DFT results

## rock-salt CsBr (Fm-3m)
r²SCAN+rVV10 and r²SCAN results
electron Fröhlich coupling constant: 3.71
electron polaron binding energy E_p: 55 meV
polaron mass for electrons: 0.87 mₑ
effective LO phonon energy ħω_LO: 14 meV

## pekovite (SrSi₂B₂O₈)
r²SCAN results
electron Fröhlich coupling constant: 2.38
electron polaron binding energy E_p: 184 meV
polaron mass for electrons: 0.84 mₑ
hole Fröhlich coupling constant: 14.1
effective LO phonon energy ħω_LO: 75 meV

## CuAu-type InGaAs₂
r²SCAN+rVV10 and r²SCAN results
electron Fröhlich coupling constant: 0.047
electron polaron binding energy E_p: 1.5 meV
polaron mass for electrons: 0.029 mₑ
hole Fröhlich coupling constant: 0.141
hole polaron binding energy: 4.3 meV
polaronic hole mass: 0.29 mₑ

## RbCaBr₃ (#62)
r²SCAN+rVV10 and r²SCAN results
electron Fröhlich coupling constant: 3.02
electron polaron binding energy E_p: 65 meV
polaron mass for electrons: 0.65 mₑ
effective LO phonon energy ħω_LO: 21 meV

## delta-Y₂S₃
r²SCAN results
electron Fröhlich coupling constant: 1.68
electron polaron binding energy E_p: 67 meV
polaron mass for electrons: 0.96 mₑ
hole Fröhlich coupling constant: 1.94
hole polaron binding energy: 77 meV
polaronic hole mass: 1.4 mₑ

## tetragonal double perovskite Ba₂HoTaO₆
r²SCAN results
electron Fröhlich coupling constant: 2.74
electron polaron binding energy E_p: 182 meV
polaron mass for electrons: 1.4 mₑ
effective LO phonon energy ħω_LO: 64 meV

## Ca₅Ge₃O₁₁ (#2)
r²SCAN results
electron Fröhlich coupling constant: 2.52
electron polaron binding energy E_p: 146 meV
polaron mass for electrons: 0.79 mₑ
effective LO phonon energy ħω_LO: 56 meV

## Na2CaP4O12 (P4/nbm)
r²SCAN results
electron Fröhlich coupling constant: 2.97
electron polaron binding energy E_p: 184 meV
polaron mass for electrons: 0.95 mₑ
hole Fröhlich coupling constant: 5.60
effective LO phonon energy ħω_LO: 60 meV